DFT results

| compound | symmetry | functional | refractive index along a* (λ = 589 nm) | index of refraction along b at a wavelength of 589 nm | refractive index at 589 nm for light polarized along c |
|---|---|---|---|---|---|
| C6H8Cl2O4Pb2 | P2_1/c, no. 14 | r²SCAN+rVV10 shifted to the HSE06 gap | 1.91 | 1.93 | 2.08 |